First-principles data

crystal & symmetry & theory & onset of direct absorption at 1 per μm [eV] & computed onset above band gap [eV] & onset of direct absorption at 10 per μm [eV] & direct absorption at 589 nm [per μm] & efficiency of an ideal solar cell 0.5 μm thick by direct absorption [%] \\
\hline
LiBiW2O8 & P2/c & r²SCAN shifted to the HSE06 gap & 3.52 & 0.17 & 4.20 & 0.00 & 1.2 \\